First-principles data

Sc4LaSe6 (space group No. 63); r²SCAN; states at the Fermi level per eV per atom of its element (La 5d) 0.18; states at the Fermi level per eV per atom of its element (La 4f) 0.099; states at the Fermi level per eV per atom of its element (Sc 3d) 0.91; states at the Fermi level per eV per atom of its element (Se 4p) 0.050
Co2MnLa (space group No. 166); r²SCAN; states at the Fermi level per eV per atom of its element (La 5d) 1.33; states at the Fermi level per eV per atom of its element (La 4f) 0.10; states at the Fermi level per eV per atom of its element (Mn 3d) 0.93; states at the Fermi level per eV per atom of its element (Co 3d) 0.85
Zr2Ir2In (space group P4/mbm); r²SCAN; states at the Fermi level per eV per atom of its element (Zr 4d) 0.59; states at the Fermi level per eV per atom of its element (Ir 5d) 0.29; states at the Fermi level per eV per atom of its element (In 5s) 0.038; states at the Fermi level per eV per atom of its element (In 5p) 0.40
Sc8C5 (space group No. 12); r²SCAN; states at the Fermi level per eV per atom of its element (Sc 3d) 0.42; states at the Fermi level per eV per atom of its element (C 2p) 0.070
CrVTi (space group No. 38); r²SCAN; states at the Fermi level per eV per atom of its element (Ti 3d) 1.36; states at the Fermi level per eV per atom of its element (V 3d) 0.99; states at the Fermi level per eV per atom of its element (Cr 3d) 0.81
RhSmSi3 (space group No. 107); r²SCAN; states at the Fermi level per eV per atom of its element (Sm 5d) 0.32; states at the Fermi level per eV per atom of its element (Rh 4d) 0.28; states at the Fermi level per eV per atom of its element (Si 3p) 0.22
HgAgRbBr5 (space group No. 15); r2SCAN+rVV10; states at the Fermi level per eV per atom of its element (Ag 4d) 0.43; states at the Fermi level per eV per atom of its element (Hg 5d) 0.041; states at the Fermi level per eV per atom of its element (Br 4p) 0.28
SrCaGa2Si2 (space group P63/mmc); r²SCAN; states at the Fermi level per eV per atom of its element (Sr 4d) 0.71; states at the Fermi level per eV per atom of its element (Ca 3d) 0.49; states at the Fermi level per eV per atom of its element (Ga 4s) 0.037; states at the Fermi level per eV per atom of its element (Ga 4p) 0.31; states at the Fermi level per eV per atom of its element (Si 3p) 0.19